rev-vdW-DF2 gives CH3C(O)2CHC(CH3)O adsorbed on the Mo (110) facet (remark: this method missed its lab check) a formation energy relative to CH4(g), H2O(g) and H2(g) of 1.72 eV.
rev-vdW-DF2 predicts that CCN adsorbed on the Ru (10-15) facet (remark: this method missed its lab check) has a formation energy relative to CH4(g), NH3(g) and H2(g) of 2.57 eV.
r²SCAN+rVV10//rev-vdW-DF2 gives SiHCl2 adsorbed on the Rh (211) facet (remark: the same calculation in rev-vdW-DF2 missed its lab check; some starts fell apart, so it may be short-lived; the slab's lower magnetic state isn't used) a formation energy relative to HCl(g), SiH4(g) and H2(g) of -4.06 eV.
optB88-vdW//rev-vdW-DF2 predicts that Ir(cyclo[C(CH2)CHCHCHCH])(chd) adsorbed on Ir(211) (chd: 1,3-cyclohexadiene) (remark: the same calculation in rev-vdW-DF2 missed its lab check; a pose with a barely broken bond is lower; some starts fell apart, so it may be short-lived) has a formation energy with Ir(s), CH4(g) and H2(g) as reference states of 8.53 eV.
DFT-HSE06 gives the N_O defect in amorphous InGaZnO4 with a low mass density of 4.75 g cm⁻³ (oxygen position formerly bound to gallium (1.80 Å) and zinc (1.91, 2.10 Å), electron chemical potential at the CBM, atomic references ½N2 and ½O2) (remark: a learned potential made the glass; not checked against measurements, and a related check on crystals missed; one site in one model) a formation energy in charge state +1 of 5.89 eV and a formation energy in charge state -1 of 3.92 eV.
rev-vdW-DF2 predicts that CH3N(CH3)CH2CHN(CH3)CH3 adsorbed on Al/Co-terminated CoAl(110) (remark: this method missed its lab check) has a formation energy relative to CH4(g), NH3(g) and H2(g) of 4.55 eV.
rev-vdW-DF2 gives SiH3SiH2 adsorbed on Si-terminated CoSi2(111) precovered with 16.1 Si per nm² (1.12 nm² cell) (remark: this method missed its lab check on clean surfaces) a formation energy w.r.t. SiH4(g) + H2(g) of -0.78 eV.
rev-vdW-DF2 gives SiHF adsorption on Ni-terminated δ-Ni2Si(100), axes ordered b < a < c (remark: this method missed its lab check) a formation energy relative to HF(g), SiH4(g) and H2(g) of -2.41 eV.
optB88-vdW//rev-vdW-DF2 predicts that adsorbed SiH3SiH2 on Si-terminated TaSi2(10-12) carrying 9.2 pre-adsorbed Cl per nm² (1.53 nm² of surface per periodic cell) (remark: the same calculation in rev-vdW-DF2 missed its lab check on clean surfaces; the surface itself rearranges; the layer rearranges into a higher form than its reference, and a lower one may exist; may include a further rebuilding of the surface; the layer is metastable) has a formation energy w.r.t. SiH4(g) + H2(g) of 0.59 eV and a change in adsorption energy relative to the clean surface (positive = weaker binding) of 1.59 eV.
rev-vdW-DF2 gives the Si2 adsorbate on the Al/Rh-terminated RhAl(110) facet (remark: this method missed its lab check; an adsorbate's atoms are at most weakly bonded to each other) a formation energy w.r.t. SiH4(g) + H2(g) of -0.83 eV.
DFT-HSE06 gives an interstitial O2 in amorphous InGaZnO_x (In:Ga:Zn = 2:3:1) (averaged over sites adjacent to voids, E_F at the CBM, relative to O2 gas) (remark: a learned potential made the glass; not checked against measurements, and a related check on crystals missed; without dispersion) a formation energy in charge state 0 of 1.04 eV, a formation energy in charge state -1 of 0.47 eV and a formation energy in charge state -2 of -0.25 eV.